Within r2SCAN, palladium diffusion via vacancies in tungsten carbide in P$\bar{6}$m2, no. 187 (substituting for W, as a complex with a vacant W site) (remark: not checked against measurements) is found to have a solute–vacancy binding enthalpy at 0 K (positive when the pair is bound) of 0.89 eV.
Within PBEsol on r2SCAN geometries, Cr migration by the vacancy mechanism in NbC in Fm-3m (on Nb's site, paired with a vacancy of Nb) (remark: not checked against measurements; the ideal crystal is unstable in this method) is found to have a solute–vacancy binding enthalpy at 0 K (positive when the pair is bound) of 0.07 eV.
Antimony diffusion via vacancies in Ni$_{2}$Al$_{3}$ in P$\bar{3}$m1, no. 164 (Sb substituting for Ni together with an Ni vacancy as the initial state, whose lowest-energy solute-vacancy complex places Sb on an Al site) was studied in PBEsol on r2SCAN geometries (remark: not checked against measurements; may not be converged with the cell's size; the host rearranges differently round the pair and the lone vacancy), where its solute–vacancy binding enthalpy at 0 K (positive when the pair is bound) equals 1.44 eV.
Within RPBE on r2SCAN geometries, Li migration by the vacancy mechanism in Nb2N in P-31m (on Nb's site, paired with a vacancy of Nb) (remark: not checked against measurements) is found to have a solute–vacancy binding enthalpy at 0 K (positive when the pair is bound) of 0.30 eV.
Within RPBE on r2SCAN geometries, Co migration by the vacancy mechanism in TaN in P-62m (on Ta's site, paired with a vacancy of Ta) (remark: not checked against measurements; may not be converged with the cell's size) is found to have a solute–vacancy binding enthalpy at 0 K (positive when the pair is bound) of -0.27 eV.
Within RPBE on r2SCAN geometries, Al migration by the vacancy mechanism in RhSi in Pnma (on Si's site, paired with a vacancy of Si, axes b < a < c) (remark: not checked against measurements) is found to have a solute–vacancy binding enthalpy at 0 K (positive when the pair is bound) of 0.05 eV.
Within RPBE on r2SCAN geometries, iridium diffusion via vacancies in OsAl in Pm$\bar{3}$m, no. 221 (substituting for Os, as a complex with a vacant Os site) (remark: not checked against measurements) is found to have a solute–vacancy binding enthalpy at 0 K (positive when the pair is bound) of 0.09 eV.
Within r2SCAN, nickel diffusion via vacancies in titanium monosilicide in Pnma, no. 62 (substituting for Si, with an Si vacancy partner, cell setting b < c < a) (remark: not checked against measurements) is found to have a solute–vacancy binding enthalpy at 0 K (positive when the pair is bound) of 0.12 eV.